Computed values

We ran DFT-LDA on tetragonal MnH₂ [I4/mmm] (pressure: 10 GPa) (remark: not the ground state) and found that its magnetic moment is 0.00 μB/atom.
We ran PBEsol+SOC on triclinic C₁₀H₁₄FeN₄O₁₂ [P1̄] (pressure: 2 GPa) and found that its magnetic moment is 0.10 μB/atom.
We ran mTASK on cubic TaFe [Pm3̄m] (all spins aligned parallel) and found that its magnetic moment is 0.61 μB/atom.
When tetragonal Sr₂Mn₃Sb₂O₂ [I4/mmm] (FM state) is calculated with MS-PBEl, the magnetic moment is 1.47 μB/atom.
We ran DFT-LDA on tetragonal TiCu₂Al [P4/mmm] and found that its magnetic moment is 0.00 μB/atom.
We ran DFT-LDA on trigonal SrRuCoO₆ [P3̄1m] and found that its magnetic moment is 0.19 μB/atom.
When rhombohedral Mn₂MoN [R3m] is calculated with r2SCAN meta-GGA, the magnetic moment is 1.10 μB/atom.
When rhombohedral InFeB₂O₆ [R3̄] (up-up-down magnetic order) is calculated with r2SCAN meta-GGA, the magnetic moment is 0.17 μB/atom.
We ran r2SCAN meta-GGA on rhombohedral MgPbMn₂Te₄ [R3m] (remark: not the ground state) and found that its magnetic moment is 1.25 μB/atom.
When CrAuPd6 [P4/mmm] is calculated with DFT-LDA (remark: not the ground state), the magnetic moment is 0.29 μB/atom.
When trigonal Eu₂O₂Se [P3̄m1] (using the Eu₂O₂S cell parameters) is calculated with PBEsol+SOC, the magnetic moment is 2.39 μB/atom.
When orthorhombic MnGeO₂ [Cmc2₁] ((010) plane strained biaxially by +2%, remaining dimensions unchanged) is calculated with SCAN+rVV10, the magnetic moment is 0.00 μB/atom.
We ran AM05 on L12 VPd₃ (under biaxial strain of -0.5% in the (001) plane) and found that its magnetic moment is 0.31 μB/atom.
We ran rVV10 on FeV2TeS5 [Cm] and found that its magnetic moment is 0.22 μB/atom.
When MnFe [Cmme] is calculated with GGA-PBEsol, the magnetic moment is 1.42 μB/atom.
When hexagonal MoReS₄ [P6̄m2] (pressure: 1.5 GPa) is calculated with rev-vdW-DF2, the magnetic moment is 0.00 μB/atom.
We ran v2-sregTM on MoRhNi2 [P4/mmm] and found that its magnetic moment is 0.22 μB/atom.
When cubic MgFeIr₂ [Fm3̄m] is calculated with SOGGA, the magnetic moment is 1.01 μB/atom.
We ran r2SCAN meta-GGA on orthorhombic Nb₃Co₃Pt₂ [Pmm2] and found that its magnetic moment is 0.67 μB/atom.
When monoclinic Sr₂CoIn₂O₆ [C2/m] is calculated with r2SCAN meta-GGA, the magnetic moment is 0.27 μB/atom.
When hexagonal RbGdS₂ [P6₃/mmc] is calculated with PBEsol+SOC, the magnetic moment is 1.74 μB/atom.
We ran GGA-PBEsol on monoclinic Pt₂NiAgCo₈ [P2/m] (using the Pt₂NiAgCu₈ cell parameters) and found that its magnetic moment is 1.28 μB/atom.
When tetragonal YCrPt₆ [P4/mmm] is calculated with HSE12s, the magnetic moment is 0.26 μB/atom.
We ran GGA-PBEsol on hexagonal Cu₂Co₃In₃ [P6̄2m] and found that its magnetic moment is 0.37 μB/atom.
When rhombohedral Na₂FeRuS₆ [R3̄] is calculated with r2SCAN+SOC, the magnetic moment is 0.34 μB/atom.
We ran GGA-PBEsol on 1T-Li₂NiO₂ (all spins aligned parallel) and found that its magnetic moment is 0.40 μB/atom.
We ran WC on cubic ordered Zr₀.₅Ti₀.₅Co [Fm3̄m] (under biaxial strain of -1.6% in the (111) plane) and found that its magnetic moment is 0.38 μB/atom.
When ZrNbVN3 [Imm2] (-2.4% biaxial strain in the (001) plane, other dimensions held) is calculated with rSCAN, the magnetic moment is 0.25 μB/atom.
We ran HSE06 hybrid DFT on CoAu3In2 [Cm] and found that its magnetic moment is 0.29 μB/atom.
We ran r2SCAN meta-GGA on ScNbMnFe [P42/mmc] and found that its magnetic moment is 0.78 μB/atom.
When Ta2MnAu9 [P4/mmm] is calculated with optB86b-vdW, the magnetic moment is 0.40 μB/atom.
When cubic Laves phase UAl₂ (uniaxial ε_[001] = +3%, ε⊥ = 0) is calculated with TM, the magnetic moment is 0.89 μB/atom.